Simulation summary

harmonic transition-state theory on rev-vdW-DF2 predicts that the reaction Ti(NH3)CpCl3* → Ti(NH2)CpCl3* + H* on N/Ti-terminated TiN(100) (remark: this method missed its lab check on barriers) has a log10 k$_f$(200 °C) in s⁻¹ of 8.0, a log10 k$_f$(300 °C) in s⁻¹ of 8.7, a log10 k$_f$(400 °C) in s⁻¹ of 9.2 and a log10 of the site-normalized backward rate constant in s⁻¹ at unit coverages, 300 °C of 4.6. harmonic transition-state theory on rev-vdW-DF2 gives SiClCH3(ads) → SiCH3(ads) + Cl(ads) on Si-terminated TaSi2(10-12) (remark: this method missed its lab check on barriers) a log10 k$_f$(200 °C) in s⁻¹ of 9.6, a log10 k$_f$(300 °C) in s⁻¹ of 10.1, a log10 k$_f$(400 °C) in s⁻¹ of 10.5 and a log10 of the site-normalized backward rate constant in s⁻¹ at unit coverages, 300 °C of 4.0.